Simulation summary

GeSi$_6$C$_7$ (space group Imm2) by HSE06 -> density 3.681 g/cm³, mean distance to the nearest neighbour 1.885 Å, lattice constant a 3.094 Å, lattice constant b 21.67 Å, lattice constant c 4.376 Å, mean distance from the Ge site to its 4 nearest neighbours 1.955 Å
Sc$_3$B$_2$N$_5$ (space group I$\bar{4}$m2) by HSE06 -> density 3.601 g/cm³, mean distance to the nearest neighbour 1.873 Å, lattice constant a 3.007 Å, lattice constant c 23.10 Å, mean distance from the B site to its 4 nearest neighbours 1.712 Å
Mn4Pd4Ni (space group I4/mmm) by PBEsol -> density 9.477 g/cm³, mean distance to the nearest neighbour 2.629 Å, lattice constant a 8.018 Å, lattice constant c 3.838 Å, mean distance from the Mn site to its 12 nearest neighbours 2.705 Å
Al4MnY2Ge2 (space group #139) by PBEsol -> density 4.872 g/cm³, mean distance to the nearest neighbour 2.633 Å, lattice constant a 4.094 Å, lattice constant c 19.76 Å, mean distance from the Mn site to its 8 nearest neighbours 2.444 Å